zirconium palladium antimonide (Zr2PdSb3) (P-4m2) | DFT (PBEsol) | resistivity times mean free path, ρλ (along c): 69.41 10⁻¹⁶ Ω m²
Hf-Ti-Ga compound HfTi2Ga (P4/mmm) | r2SCAN meta-GGA | resistivity times mean free path, ρλ (along c): 12.09 10⁻¹⁶ Ω m²
Mg-Sc-Cu compound Mg2Sc3Cu (P4/mmm) | r2SCAN meta-GGA | resistivity times mean free path, ρλ (along c): 25.17 10⁻¹⁶ Ω m²
Sr-Cu compound Sr2Cu (I4/mcm), lattice parameters set to Sr2Au values | r2SCAN meta-GGA | resistivity times mean free path, ρλ (along c): 18.02 10⁻¹⁶ Ω m²
silver cobalt boride (AgCoB) (P4/nmm) | r2SCAN meta-GGA | resistivity times mean free path, ρλ (along c): 15.86 10⁻¹⁶ Ω m²
lanthanum lithium zinc silicide (La2LiZnSi2) (P-6m2) | DFT (PBEsol) (remark: doubtful: two programs disagree under PBEsol) | resistivity times mean free path, ρλ (along c): 21.73 10⁻¹⁶ Ω m²
Ba-Ag-Al compound BaAgAl (P4/nmm) | r2SCAN meta-GGA | resistivity times mean free path, ρλ (along c): 69.23 10⁻¹⁶ Ω m²
tungsten cobalt germanide (WCoGe) (P63mc), lattice parameters set to NbCoGe values | DFT (PBEsol) | resistivity times mean free path, ρλ (along c): 8.227 10⁻¹⁶ Ω m²
Au-Ni-Sn compound AuNiSn (P4/nmm) | r2SCAN meta-GGA | resistivity times mean free path, ρλ (along c): 9.561 10⁻¹⁶ Ω m²
Rh-Sn compound RhSn2 (I4/mcm) | r2SCAN meta-GGA | resistivity times mean free path, ρλ (along c): 19.49 10⁻¹⁶ Ω m²
Cu-Zn compound Cu2Zn3 (P-3m1) | DFT (PBEsol) | resistivity times mean free path, ρλ (along c): 7.410 10⁻¹⁶ Ω m²
yttrium platinum silicide (Y2Pt3Si) (R-3m) | r2SCAN meta-GGA | resistivity times mean free path, ρλ (along c): 9.228 10⁻¹⁶ Ω m²
Mg-Cu compound MgCu (P4/mmm) | r2SCAN+D3(BJ) | resistivity times mean free path, ρλ (along c): 8.329 10⁻¹⁶ Ω m²
Zr-V-Sn compound ZrVSn (P4/nmm), lattice parameters set to ZrTiSn values | DFT (PBEsol) | resistivity times mean free path, ρλ (along c): 37.51 10⁻¹⁶ Ω m²
zirconium gallium silicide (Zr4GaSi) (I422) | r2SCAN meta-GGA | resistivity times mean free path, ρλ (along c): 10.34 10⁻¹⁶ Ω m²
Nb-Ag compound Nb2Ag (I4/mmm) | r2SCAN meta-GGA | resistivity times mean free path, ρλ (along c): 14.25 10⁻¹⁶ Ω m²
lanthanum calcium silicide (LaCaSi4) (P6/mmm) | r2SCAN meta-GGA | resistivity times mean free path, ρλ (along c): 28.86 10⁻¹⁶ Ω m²
Zr2SiSb3 (P-4m2) | r2SCAN meta-GGA | resistivity times mean free path, ρλ (along c): 100.4 10⁻¹⁶ Ω m²
Ba-Sr-Mg compound Ba2SrMg (P4/mmm), lattice parameters set to Ba2SrZn values | DFT (PBEsol) | resistivity times mean free path, ρλ (along c): 45.30 10⁻¹⁶ Ω m²
TaW5 (P-3m1) | DFT (PBEsol) | resistivity times mean free path, ρλ (along c): 9.306 10⁻¹⁶ Ω m²
Cd2Zn3Al (R-3m) | DFT (PBEsol) | resistivity times mean free path, ρλ (along c): 7.024 10⁻¹⁶ Ω m²
Mg-Sc-Zn-Pt compound MgScZnPt (P4mm) | r2SCAN meta-GGA | resistivity times mean free path, ρλ (along c): 9.442 10⁻¹⁶ Ω m²
Ba-Zn-Sn compound BaZnSn (P63/mmc) | DFT (PBEsol) | resistivity times mean free path, ρλ (along c): 136.4 10⁻¹⁶ Ω m²
Al2AsGaN2 (I-4m2) | r2SCAN meta-GGA | resistivity times mean free path, ρλ (along c): 389.5 10⁻¹⁶ Ω m²
SrCuSi (P4/nmm) | r2SCAN meta-GGA | resistivity times mean free path, ρλ (along c): 123.7 10⁻¹⁶ Ω m²
Mg-La-Zn-Cd compound MgLaZn2Cd (I-4m2), lattice parameters set to MgLaZn2In values | r2SCAN meta-GGA | resistivity times mean free path, ρλ (along c): 13.87 10⁻¹⁶ Ω m²
barium lanthanum ruthenium germanide (BaLaRu2Ge2) (P4mm) | r2SCAN meta-GGA | resistivity times mean free path, ρλ (along c): 25.15 10⁻¹⁶ Ω m²
Rh-In-Sn compound Rh2In2Sn (P-3m1) | r2SCAN meta-GGA | resistivity times mean free path, ρλ (along c): 17.80 10⁻¹⁶ Ω m²
hafnium cobalt palladium germanide (Hf2CoPdGe2) (P3m1) | DFT (PBEsol) (remark: doubtful: two programs disagree under PBEsol) | resistivity times mean free path, ρλ (along c): 68.35 10⁻¹⁶ Ω m²
copper nickel antimonide (CuNiSb) (P4/nmm), lattice parameters set to RhNiSb values | r2SCAN meta-GGA | resistivity times mean free path, ρλ (along c): 11.44 10⁻¹⁶ Ω m²
strontium digallide (I41/amd) | r2SCAN meta-GGA | resistivity times mean free path, ρλ (along c): 32.22 10⁻¹⁶ Ω m²
Ti4Mo (I4/m) | DFT (PBEsol) | resistivity times mean free path, ρλ (along c): 5.116 10⁻¹⁶ Ω m²